Relaxed structures from a DFT study of an O vacancy near the interface of SiO2 on Si0.75Ge0.25(001) strained to Si

They can include metastable forms and reference structures, such as a clean host or a free molecule. Learned potentials proposed many of the starting structures, and made any amorphous part.

A reaction's end (Ge20H9NO68Si113), relaxed in r2SCAN:
211
Lattice="10.8886 0 0 0 10.8886 0 0.5327 0.1803 30.2467" pbc="T T T"
O 2.804 8.168 0.13
O 8.31 2.679 0.238
Si 4.376 4.096 0.605
Si 1.641 7.079 0.582
Si 3.933 9.287 0.6
Si 1.259 1.248 0.694
Si 7.229 1.528 0.73
Si 9.423 3.747 0.836
Si 7.436 7.344 0.765
Si 9.12 9.073 0.754
Si 2.795 5.391 1.835
Si 2.819 0.012 1.944
Si 5.564 8.177 1.938
Si 5.664 2.745 2.02
Si 8.307 5.493 1.971
Si 0.084 8.179 1.961
Si 8.267 10.826 2.089
Si 10.922 2.578 2.172
Si 4.201 1.382 3.306
Si 1.486 4.047 3.312
Si 4.187 6.749 3.254
Si 1.464 9.531 3.332
Si 6.98 4.117 3.387
Si 9.69 6.781 3.374
Si 6.834 9.526 3.406
Si 9.596 1.251 3.513
Si 2.866 2.737 4.702
Ge 5.521 5.42 4.738
Si 2.86 8.15 4.651
Si 8.286 8.165 4.708
Si 8.298 2.732 4.777
Ge 0.131 5.388 4.76
Ge 0.116 10.797 4.833
Ge 5.493 10.893 4.783
Ge 1.51 1.373 6.147
Ge 1.527 6.813 6.132
Ge 6.935 6.815 6.143
Si 4.144 9.48 6.14
Ge 6.92 1.387 6.177
Si 9.651 4.037 6.179
Si 4.181 4.054 6.155
Si 9.603 9.455 6.19
Si 2.863 5.426 7.544
Si 8.297 5.41 7.525
Si 10.997 8.134 7.537
Si 5.537 8.174 7.529
Si 2.836 10.855 7.535
Si 8.287 10.866 7.548
Si 5.541 2.738 7.554
Si 11.009 2.705 7.559
Si 4.179 1.362 8.878
Si 9.633 1.351 8.923
Si 1.508 4.049 8.9
Si 6.944 4.064 8.908
Si 4.2 6.811 8.917
Si 9.646 6.772 8.89
Si 1.471 9.497 8.896
Si 6.911 9.515 8.9
Si 8.292 8.146 10.232
Si 2.88 2.723 10.282
Si 8.299 2.73 10.304
Ge 5.571 5.422 10.304
Ge 11.002 5.386 10.282
Si 2.848 8.184 10.285
Ge 10.991 10.844 10.309
Ge 5.522 10.893 10.279
Ge 1.532 1.357 11.696
Ge 6.89 1.399 11.716
Si 9.655 4.05 11.721
Si 4.219 4.051 11.711
Ge 1.514 6.774 11.687
Ge 6.975 6.817 11.715
Si 9.593 9.456 11.662
Si 4.165 9.551 11.697
Si 10.936 8.085 13.025
Si 5.556 8.223 13.02
Si 8.22 10.807 13.007
Si 11.043 2.711 13.068
Si 2.919 5.423 13.088
Si 8.336 5.42 13.119
Si 5.543 2.769 13.183
Si 2.861 10.89 13.152
Si 9.604 1.281 14.263
Si 1.423 9.41 14.33
Si 1.564 4.053 14.432
Si 4.275 6.875 14.406
Si 6.977 4.13 14.534
Si 9.648 6.789 14.528
Si 6.878 9.511 14.459
Si 4.191 1.404 14.582
Si 10.903 10.743 15.588
Si 8.381 2.644 15.724
Si 2.804 8.144 15.733
Ge 11.101 5.407 15.848
Si 8.272 8.208 15.842
Ge 5.789 5.748 15.89
Ge 5.577 10.898 15.942
Si 3.049 2.974 15.962
O 1.097 0.884 16.271
Si 10.095 3.602 17.001
Si 4.225 4.602 17.121
Si 3.955 9.585 17.141
Si 9.429 9.759 17.109
Si 7.304 1.155 17.173
Si 1.819 6.568 17.171
Si 0.834 1.987 17.429
O 2.34 2.605 17.457
Ge 6.97 7.176 17.584
O 3.037 5.599 17.694
O 8.379 10.903 17.675
H 3.023 10.512 17.842
O 5.044 3.978 18.385
H 9.706 3.965 18.375
O 10.007 8.977 18.433
O 6.817 2.006 18.478
O 1.12 7.222 18.494
O 0.34 1.159 18.736
Si 5.352 8.561 18.674
Si 6.374 3.428 19.119
O 7.615 4.476 19.098
Si 10.659 7.718 19.225
O 9.618 6.468 19.326
Si 8.045 6.007 19.498
O 5.932 9.907 19.461
O 4.85 7.568 19.897
Si 11.018 1.355 20.322
O 5.955 3.174 20.642
O 9.434 1.404 20.734
O 0.81 2.757 20.688
O 11.085 8.288 20.688
Si 5.657 10.536 20.932
O 4.663 0.905 21.015
O 0.821 10.943 21.036
O 7.751 6.164 21.082
O 3.349 3.134 21.215
H 7.426 8.573 21.384
O 7.103 0.151 21.461
Si 4.777 2.463 21.479
O 1.644 5.123 21.491
Si 4.625 7.755 21.502
Si 11.026 9.602 21.637
Si 1.843 3.506 21.672
Si 8.636 0.487 21.807
O 3.075 7.422 21.826
O 5.007 9.324 21.822
O 9.457 9.975 21.828
N 7.551 8.283 22.348
O 5.533 6.777 22.41
Si 2.314 6.174 22.525
Si 7.129 6.352 22.64
H 8.515 8.522 22.557
H 6.965 8.887 22.917
O 5.248 2.612 23.015
O 6.992 4.708 23.044
O 1.459 2.962 23.144
O 0.731 9.232 23.087
O 8.664 1.133 23.273
O 3.393 5.276 23.329
O 1.237 6.717 23.59
H 1.868 3.333 23.933
Si 6.197 3.603 23.9
Si 0.459 8.019 24.138
O 9.774 7.663 24.166
Si 8.016 1.252 24.749
Si 8.371 7.018 24.745
O 7.13 2.603 24.784
O 5.236 4.385 24.948
Si 3.824 5.137 24.87
O 7.156 10.773 25.068
O 2.639 4.222 25.512
O 3.932 6.607 25.518
O 0.991 8.444 25.597
O 8.745 5.751 25.714
O 7.804 8.269 25.704
O 9.249 1.417 25.784
H 2.533 10.441 25.807
O 5.332 8.861 25.94
Si 6.825 9.518 26.075
O 0.688 2.677 26.4
Si 4.429 7.681 26.62
Si 1.923 9.35 26.576
Si 1.975 3.558 26.828
Si 10.086 2.23 26.9
Si 8.922 5.185 27.217
O 3.101 8.404 27.208
O 9.286 3.598 27.259
O 3.086 2.615 27.528
O 5.256 4.14 27.637
O 6.915 10.165 27.574
O 5.279 6.838 27.73
O 1.002 9.978 27.748
O 1.586 4.769 27.815
O 10.13 6.015 27.941
O 5.337 1.423 27.954
O 7.53 5.422 28
O 10.281 1.196 28.139
Si 4.534 2.804 28.222
Si 5.949 5.463 28.293
Si 6.147 0.203 28.671
Si 0.54 5.523 28.786
Si 10.959 10.764 28.805
O 9.865 9.732 29.42
O 1.348 6.73 29.499
O 5.116 10.147 29.498
H 7.69 7.294 29.575
O 7.217 0.908 29.656
O 4.381 3.105 29.812
H 2.307 2.372 29.945
O 10.898 4.447 29.859
O 5.71 5.372 29.903
O 0.926 0.314 30.102

A reaction's end (Ge20H9NO68Si113), relaxed in r2SCAN:
211
Lattice="10.8886 0 0 0 10.8886 0 0.5327 0.1803 30.2467" pbc="T T T"
O 2.865 8.226 0.187
O 8.394 2.756 0.279
Si 1.315 1.277 0.734
Si 4.41 4.16 0.699
Si 1.714 7.138 0.659
Si 9.175 9.136 0.74
Si 3.971 9.355 0.677
Si 7.284 1.652 0.815
Si 7.492 7.399 0.758
Si 9.537 3.782 0.894
Si 2.832 5.443 1.909
Si 2.853 0.057 2.012
Si 8.377 5.549 1.963
Si 0.122 8.242 1.983
Si 5.621 8.216 1.953
Si 5.712 2.825 2.101
Si 8.31 10.876 2.091
Si 0.087 2.577 2.236
Si 4.246 1.429 3.345
Si 1.524 4.074 3.349
Si 4.24 6.8 3.286
Si 7.046 4.195 3.417
Si 9.731 6.832 3.383
Si 1.493 9.573 3.373
Si 6.881 9.569 3.41
Si 9.624 1.269 3.551
Si 2.902 2.771 4.73
Si 2.89 8.183 4.669
Si 8.319 8.203 4.712
Ge 5.53 0.03 4.792
Si 8.329 2.767 4.79
Ge 0.153 5.419 4.766
Ge 5.566 5.469 4.761
Ge 0.139 10.821 4.868
Ge 1.552 6.836 6.131
Si 4.173 9.512 6.143
Ge 1.537 1.405 6.155
Ge 6.945 1.416 6.177
Si 4.217 4.089 6.16
Si 9.678 4.068 6.184
Ge 6.967 6.861 6.151
Si 9.623 9.475 6.202
Si 5.557 2.754 7.546
Si 2.881 5.445 7.536
Si 8.312 5.435 7.515
Si 11.012 8.144 7.53
Si 5.555 8.201 7.526
Si 2.855 10.876 7.528
Si 8.301 10.885 7.543
Si 0.139 2.728 7.554
Si 4.191 1.38 8.865
Si 9.647 1.366 8.902
Si 1.523 4.066 8.886
Si 6.957 4.082 8.881
Si 4.214 6.829 8.894
Si 9.655 6.786 8.877
Si 1.484 9.51 8.87
Si 6.923 9.536 8.89
Si 2.848 8.19 10.249
Si 8.293 8.154 10.211
Si 2.881 2.728 10.262
Si 8.3 2.739 10.264
Ge 5.572 5.425 10.265
Ge 10.997 5.388 10.253
Ge 10.997 10.847 10.273
Ge 5.524 10.903 10.257
Ge 1.506 6.779 11.636
Si 9.599 9.465 11.626
Ge 1.525 1.353 11.659
Ge 6.895 1.412 11.673
Si 9.649 4.043 11.68
Si 4.222 4.058 11.672
Ge 6.967 6.809 11.672
Si 4.155 9.555 11.652
Si 11.018 2.689 13.022
Si 2.889 5.414 13.025
Si 10.934 8.08 12.974
Si 5.528 8.205 12.954
Si 8.226 10.824 12.952
Si 5.537 2.763 13.132
Si 8.319 5.401 13.065
Si 2.844 10.878 13.105
Si 9.592 1.276 14.252
Si 4.215 6.873 14.329
Si 1.408 9.403 14.289
Si 6.867 9.505 14.343
Si 1.539 4.028 14.357
Si 9.64 6.766 14.446
Si 4.177 1.392 14.51
Si 6.966 4.109 14.483
Si 10.882 10.71 15.561
Si 8.358 2.635 15.715
Si 2.775 8.138 15.701
Si 8.252 8.199 15.704
Ge 11.077 5.374 15.763
Ge 5.707 5.714 15.761
Ge 5.564 10.863 15.823
Si 3.01 2.941 15.88
O 1.083 0.802 16.297
Si 10.108 3.574 16.955
Si 4.164 4.573 17.021
Si 9.392 9.695 17.041
Si 7.264 1.078 17.084
Si 1.769 6.533 17.1
Si 3.957 9.599 17.068
Ge 6.877 7.172 17.336
Si 0.827 1.955 17.406
O 2.331 2.576 17.389
O 2.99 5.569 17.615
O 8.349 10.845 17.598
H 3.046 10.55 17.763
O 4.952 3.891 18.268
H 9.834 3.966 18.35
O 6.663 1.846 18.387
O 1.015 7.107 18.424
O 9.94 8.889 18.362
O 7.581 4.295 18.643
Si 5.351 8.563 18.583
O 0.33 1.206 18.753
Si 6.306 3.326 18.937
Si 7.896 5.867 19.032
Si 10.539 7.593 19.138
O 9.46 6.366 19.174
O 5.998 9.844 19.413
O 4.729 7.579 19.744
Si 10.96 1.235 20.343
O 7.164 5.962 20.45
O 5.954 3.164 20.497
O 10.965 8.086 20.624
O 9.372 1.233 20.731
O 4.685 0.869 20.875
O 0.762 2.58 20.885
Si 5.661 10.473 20.877
O 0.688 10.734 20.93
O 3.346 3.078 21.11
Si 4.792 2.421 21.338
Si 4.607 7.739 21.359
O 7.038 10.988 21.537
O 1.639 4.993 21.605
Si 10.878 9.408 21.557
Si 1.879 3.376 21.731
O 4.919 9.299 21.725
Si 8.601 0.29 21.814
O 3.092 7.317 21.763
O 9.3 9.719 21.775
Si 7.122 6.095 22.088
O 5.665 6.858 22.206
H 8.408 6.76 22.279
Si 2.337 6.116 22.542
O 7.035 4.604 22.776
O 5.251 2.591 22.886
O 0.692 9.142 22.984
O 1.702 2.822 23.238
O 8.785 0.927 23.284
O 3.49 5.319 23.358
O 1.269 6.69 23.612
Si 6.253 3.551 23.724
H 2.134 3.262 23.976
Si 0.53 8.028 24.14
H 6.545 7.712 24.178
N 7.173 6.949 24.386
O 9.845 7.744 24.358
O 7.237 2.597 24.582
Si 8.135 1.259 24.717
O 5.401 4.399 24.829
H 6.625 6.222 24.831
Si 3.987 5.176 24.875
O 7.263 10.858 25.22
Si 8.59 7.33 25.275
O 4.203 6.637 25.532
O 1.186 8.526 25.525
O 2.824 4.288 25.579
O 9.341 1.567 25.747
H 2.659 10.56 25.846
O 8.971 5.933 26.001
O 5.616 8.875 26.049
O 8.236 8.595 26.255
Si 7.02 9.678 26.313
O 0.764 2.79 26.354
Si 2.066 9.42 26.555
Si 4.614 7.737 26.657
Si 2.02 3.678 26.841
Si 10.192 2.303 26.894
O 3.265 8.477 27.154
O 9.409 3.65 27.371
Si 9.004 5.219 27.443
O 3.042 2.729 27.654
O 5.206 4.252 27.687
O 1.545 4.92 27.747
O 1.113 9.969 27.745
O 5.38 6.914 27.833
O 6.962 10.362 27.766
O 5.3 1.537 28.006
O 10.414 1.217 28.081
O 7.545 5.362 28.1
Si 4.507 2.912 28.301
O 10.099 6.057 28.307
Si 5.974 5.51 28.39
Si 6.118 0.376 28.796
Si 11.072 10.791 28.782
Si 0.627 5.557 28.911
O 9.954 9.791 29.41
O 1.472 6.759 29.566
H 7.719 7.356 29.574
O 5.101 10.291 29.593
O 7.168 1.118 29.754
O 4.411 3.187 29.893
H 2.376 2.441 30.04
O 11.134 4.404 29.972
O 5.742 5.433 29.994
O 1.035 0.355 30.075

A reaction's end (Ge20H9NO68Si113), relaxed in r2SCAN:
211
Lattice="10.8886 0 0 0 10.8886 0 0.5327 0.1803 30.2467" pbc="T T T"
O 2.77 8.179 0.124
O 8.278 2.695 0.242
Si 4.407 4.09 0.599
Si 1.607 7.082 0.556
Si 3.889 9.299 0.612
Si 1.269 1.276 0.689
Si 7.433 7.37 0.749
Si 9.12 9.103 0.741
Si 7.215 1.544 0.768
Si 9.39 3.782 0.8
Si 2.795 5.396 1.797
Si 5.553 8.194 1.922
Si 2.797 0.024 1.963
Si 8.291 5.515 1.966
Si 0.072 8.188 1.955
Si 10.906 2.612 2.134
Si 5.655 2.754 2.054
Si 8.271 10.839 2.098
Si 4.18 6.756 3.233
Si 4.192 1.382 3.321
Si 1.487 4.056 3.288
Si 1.448 9.535 3.336
Si 6.977 4.136 3.395
Si 9.681 6.79 3.369
Si 6.829 9.532 3.4
Si 9.602 1.278 3.501
Si 2.856 8.154 4.642
Si 2.855 2.746 4.698
Ge 0.133 5.394 4.745
Ge 5.51 5.435 4.734
Si 8.28 8.171 4.705
Si 8.299 2.745 4.774
Ge 0.108 10.813 4.829
Ge 5.493 10.894 4.786
Ge 1.509 1.378 6.147
Si 4.177 4.06 6.15
Ge 1.528 6.815 6.123
Ge 6.932 6.82 6.142
Si 4.144 9.478 6.136
Ge 6.923 1.392 6.171
Si 9.657 4.043 6.173
Si 9.598 9.464 6.183
Si 5.542 2.741 7.546
Si 2.862 5.429 7.541
Si 8.298 5.412 7.52
Si 10.998 8.139 7.526
Si 5.537 8.175 7.529
Si 2.838 10.855 7.53
Si 8.286 10.87 7.547
Si 11.008 2.709 7.558
Si 4.184 1.36 8.872
Si 9.636 1.351 8.921
Si 1.511 4.05 8.897
Si 6.948 4.063 8.903
Si 4.203 6.808 8.915
Si 9.65 6.773 8.882
Si 1.474 9.494 8.891
Si 6.913 9.515 8.898
Si 8.297 8.143 10.225
Si 2.884 2.719 10.275
Si 8.301 2.726 10.303
Ge 5.575 5.418 10.301
Ge 11.006 5.387 10.277
Si 2.852 8.182 10.283
Ge 10.995 10.841 10.304
Ge 5.525 10.891 10.277
Ge 1.542 1.348 11.69
Ge 6.895 1.39 11.718
Si 4.225 4.04 11.707
Si 9.664 4.044 11.715
Ge 1.523 6.77 11.686
Ge 6.984 6.811 11.708
Si 9.599 9.45 11.657
Si 4.172 9.545 11.697
Si 10.948 8.085 13.02
Si 5.568 8.217 13.017
Si 8.227 10.795 13.006
Si 11.055 2.701 13.06
Si 2.929 5.412 13.085
Si 8.346 5.413 13.111
Si 5.542 2.754 13.183
Si 2.87 10.884 13.152
Si 9.621 1.264 14.255
Si 1.435 9.408 14.334
Si 1.579 4.034 14.427
Si 4.293 6.86 14.399
Si 6.988 4.112 14.516
Si 9.663 6.782 14.515
Si 6.886 9.501 14.465
Si 4.196 1.388 14.597
Si 10.913 10.736 15.598
Si 8.387 2.625 15.705
Si 2.82 8.128 15.72
Ge 11.11 5.391 15.83
Si 8.291 8.192 15.836
Ge 5.807 5.719 15.88
Si 3.05 2.957 15.979
Ge 5.585 10.882 15.96
O 1.083 0.883 16.306
Si 10.078 3.607 16.989
Si 4.247 4.583 17.124
Si 1.837 6.543 17.143
Si 9.438 9.743 17.11
Si 7.321 1.151 17.178
Si 3.975 9.539 17.152
Si 0.815 1.998 17.451
O 2.324 2.613 17.472
Ge 7.012 7.129 17.573
O 3.059 5.587 17.681
O 8.393 10.893 17.679
H 3.046 10.454 17.874
H 9.63 3.99 18.34
O 5.075 3.991 18.4
O 10.021 8.95 18.426
O 6.864 2.029 18.48
O 1.128 7.187 18.46
Si 5.398 8.501 18.659
O 11.2 1.189 18.766
Si 6.369 3.409 19.17
Si 10.685 7.693 19.211
O 7.593 4.478 19.289
O 9.64 6.448 19.347
O 5.951 9.859 19.436
Si 8.065 6.025 19.555
O 4.953 7.486 19.891
Si 10.978 1.36 20.354
O 0.748 2.766 20.745
O 5.874 3.064 20.652
O 11.171 8.255 20.654
O 9.4 1.402 20.783
Si 5.676 10.464 20.91
O 4.603 0.776 20.986
O 0.763 10.935 21.051
O 3.29 3.02 21.249
O 7.827 6.3 21.162
O 7.069 0.182 21.442
Si 4.709 2.323 21.477
O 1.69 5.106 21.507
Si 4.746 7.678 21.493
Si 10.979 9.558 21.59
O 9.374 9.846 21.634
Si 1.813 3.487 21.714
Si 8.618 0.392 21.776
O 3.195 7.362 21.814
O 5.125 9.235 21.834
O 5.684 6.751 22.432
H 7.987 8.575 22.442
Si 2.38 6.16 22.526
Si 7.16 6.03 22.671
O 6.963 4.425 22.911
O 5.178 2.426 23.025
O 0.656 9.241 23.061
O 1.417 2.991 23.197
O 8.693 0.862 23.317
O 3.453 5.252 23.332
H 6.635 8.834 23.339
N 7.642 8.703 23.389
O 1.323 6.756 23.576
H 8.041 9.572 23.717
Si 6.155 3.404 23.876
H 1.842 3.359 23.98
Si 0.467 8.015 24.118
O 9.819 7.595 24.171
Si 8.3 7.152 24.6
O 7.141 2.463 24.742
Si 8.072 1.15 24.787
O 5.272 4.286 24.904
Si 3.885 5.102 24.872
O 7.214 10.723 25.245
O 2.681 4.234 25.53
O 4.054 6.565 25.518
O 8.627 5.786 25.569
O 1.002 8.482 25.562
O 9.331 1.413 25.753
H 2.604 10.428 25.836
O 7.801 8.177 25.871
O 5.339 8.861 26.023
Si 6.854 9.448 26.222
O 0.73 2.699 26.404
Si 1.936 9.347 26.57
Si 4.44 7.653 26.657
Si 2.013 3.572 26.848
Si 10.114 2.271 26.875
O 9.285 3.642 27.134
Si 8.909 5.242 27.059
O 3.071 8.339 27.193
O 3.125 2.621 27.533
O 5.3 4.14 27.625
O 1.002 10.001 27.721
O 6.929 10.095 27.715
O 1.619 4.773 27.844
O 10.165 6.038 27.766
O 5.266 6.828 27.794
O 5.381 1.419 27.931
O 7.567 5.455 27.951
O 10.29 1.247 28.131
Si 4.581 2.802 28.212
Si 5.998 5.459 28.294
Si 6.13 0.202 28.72
Si 11.392 5.555 28.717
Si 10.972 10.803 28.783
O 9.877 9.78 29.415
O 1.289 6.756 29.477
O 5.038 10.196 29.517
H 7.702 7.303 29.56
O 7.177 0.91 29.719
O 4.437 3.09 29.804
O 10.788 4.503 29.779
O 5.79 5.335 29.908
H 2.353 2.411 29.97
O 0.964 0.349 30.063

A reaction's end (Ge20H9NO68Si113), relaxed in r2SCAN:
211
Lattice="10.8886 0 0 0 10.8886 0 0.5327 0.1803 30.2467" pbc="T T T"
O 2.862 8.217 0.184
O 8.373 2.743 0.258
Si 1.718 7.115 0.637
Si 1.333 1.294 0.7
Si 4.45 4.122 0.686
Si 7.513 7.405 0.734
Si 9.223 9.126 0.703
Si 3.967 9.351 0.665
Si 7.292 1.612 0.794
Si 9.508 3.784 0.862
Si 2.855 5.422 1.877
Si 5.633 8.215 1.93
Si 2.846 0.055 2
Si 8.368 5.547 1.954
Si 0.137 8.22 1.978
Si 5.723 2.784 2.099
Si 8.341 10.858 2.07
Si 0.076 2.578 2.196
Si 4.243 1.414 3.345
Si 1.529 4.064 3.321
Si 4.248 6.794 3.264
Si 7.043 4.183 3.406
Si 9.731 6.822 3.378
Si 1.494 9.569 3.364
Si 6.898 9.562 3.393
Si 9.632 1.271 3.534
Si 2.9 2.768 4.723
Si 2.898 8.18 4.655
Si 8.323 8.197 4.71
Si 8.335 2.764 4.781
Ge 0.162 5.41 4.753
Ge 5.565 5.463 4.752
Ge 5.542 10.91 4.782
Ge 0.141 10.823 4.86
Ge 1.554 6.837 6.12
Si 4.178 9.509 6.134
Ge 1.536 1.405 6.157
Ge 6.947 1.418 6.171
Si 4.212 4.091 6.157
Si 9.682 4.066 6.178
Ge 6.965 6.856 6.15
Si 9.624 9.48 6.2
Si 5.559 2.758 7.545
Si 8.315 5.433 7.517
Si 2.879 5.452 7.536
Si 11.016 8.148 7.527
Si 5.552 8.203 7.526
Si 2.86 10.875 7.526
Si 8.3 10.891 7.544
Si 0.137 2.731 7.558
Si 4.192 1.384 8.866
Si 9.642 1.375 8.911
Si 1.518 4.078 8.89
Si 6.955 4.086 8.891
Si 4.205 6.841 8.901
Si 9.658 6.79 8.878
Si 1.487 9.514 8.876
Si 6.918 9.543 8.891
Si 8.291 8.161 10.207
Si 2.882 2.74 10.258
Si 8.296 2.744 10.286
Ge 5.57 5.445 10.269
Ge 10.999 5.401 10.272
Si 2.841 8.196 10.273
Ge 5.521 10.908 10.268
Ge 10.997 10.856 10.277
Si 9.592 9.472 11.623
Ge 1.526 1.372 11.66
Ge 6.883 1.416 11.697
Si 4.207 4.087 11.668
Si 9.644 4.061 11.7
Ge 1.492 6.797 11.678
Ge 6.967 6.829 11.682
Si 4.152 9.564 11.674
Si 11.026 2.707 13.033
Si 10.9 8.103 13.009
Si 5.535 8.22 12.982
Si 8.226 10.817 12.965
Si 5.519 2.804 13.127
Si 2.887 5.424 13.059
Si 8.314 5.428 13.087
Si 2.836 10.901 13.116
Si 9.604 1.276 14.242
Si 1.383 9.438 14.303
Si 1.524 4.046 14.399
Si 4.236 6.876 14.362
Si 6.879 9.509 14.387
Si 4.156 1.451 14.503
Si 6.955 4.13 14.492
Si 9.605 6.792 14.506
Si 10.849 10.723 15.605
Si 8.372 2.65 15.675
Si 2.767 8.162 15.675
Ge 11.061 5.401 15.809
Ge 5.713 5.705 15.834
Si 8.191 8.177 15.825
Ge 5.6 10.97 15.778
Si 2.976 2.951 15.938
O 0.981 0.837 16.401
Si 3.936 9.736 16.907
Si 10.044 3.611 16.995
Si 7.283 1.159 17.098
Si 4.147 4.575 17.08
Si 1.772 6.579 17.117
Si 9.353 9.71 17.094
O 2.276 2.599 17.439
Si 0.765 1.991 17.515
Ge 6.814 7.15 17.515
O 2.968 5.586 17.63
H 3.028 10.663 17.635
O 8.327 10.892 17.628
H 9.541 3.999 18.325
O 6.74 2.001 18.377
O 4.926 3.958 18.369
O 1.024 7.18 18.43
O 9.932 8.946 18.431
Si 5.172 8.643 18.455
O 0.333 1.262 18.894
Si 6.213 3.339 19.114
O 9.492 6.383 19.145
O 7.42 4.431 19.222
Si 10.549 7.628 19.165
Si 7.913 5.993 19.378
O 4.159 7.777 19.419
O 5.848 9.805 19.422
Si 10.827 1.169 20.455
O 5.705 2.869 20.56
O 9.21 1.063 20.688
O 10.96 8.045 20.675
O 7.689 6.339 20.961
Si 4.271 7.513 21.007
Si 5.535 10.23 20.959
O 4.492 0.572 21.122
O 0.569 10.677 21.053
O 0.511 2.5 21.155
O 3.13 2.822 21.241
O 5.19 6.2 21.217
Si 4.581 2.162 21.472
O 2.82 7.193 21.637
O 6.905 10.771 21.616
O 4.934 8.875 21.664
Si 10.785 9.319 21.652
Si 8.477 0.131 21.811
O 9.19 9.57 21.8
O 1.521 4.836 21.916
Si 1.72 3.207 21.957
Si 6.552 5.967 22.083
O 6.772 4.457 22.659
Si 2.308 6.042 22.655
O 5.084 2.413 22.999
O 0.508 9.052 23.111
O 8.731 0.829 23.241
O 3.59 5.366 23.379
N 6.438 6.94 23.447
H 6.204 7.918 23.441
O 1.644 2.623 23.457
Si 6.124 3.42 23.734
O 1.457 6.758 23.831
H 8.787 7.539 23.927
H 2.084 3.099 24.169
H 6.778 6.617 24.334
Si 0.968 8.198 24.393
O 7.227 2.54 24.517
Si 8.125 1.208 24.679
O 5.368 4.28 24.885
Si 4.007 5.141 24.917
O 2.052 9.059 25.218
O 7.246 10.831 25.217
Si 9.133 7.499 25.342
O 2.796 4.244 25.539
O 10.688 7.906 25.47
O 9.364 1.536 25.663
O 4.168 6.543 25.689
O 8.865 5.977 25.889
O 5.676 8.749 25.966
O 8.263 8.571 26.203
Si 7.029 9.614 26.27
O 0.812 2.726 26.359
H 3.226 10.877 26.483
Si 4.695 7.677 26.715
Si 2.463 9.643 26.683
Si 10.209 2.266 26.823
Si 2.059 3.629 26.84
O 9.439 3.646 27.222
Si 9.034 5.215 27.315
O 3.438 8.493 27.328
O 3.116 2.695 27.622
O 1.182 9.979 27.635
O 5.273 4.235 27.688
O 6.929 10.264 27.742
O 1.618 4.859 27.776
O 5.52 6.893 27.873
O 10.393 1.171 28.012
O 5.377 1.522 27.975
O 7.638 5.301 28.104
O 10.177 6.057 28.115
Si 4.574 2.889 28.279
Si 6.072 5.468 28.401
Si 11.135 10.778 28.702
Si 6.139 0.328 28.771
Si 0.638 5.551 28.852
O 10.057 9.758 29.374
O 1.46 6.75 29.546
H 7.749 7.345 29.55
O 5.081 10.298 29.582
O 7.209 1.036 29.737
O 4.466 3.15 29.873
O 11.054 4.432 29.912
O 1.118 0.396 29.961
O 5.832 5.375 30.006
H 2.416 2.507 30.071
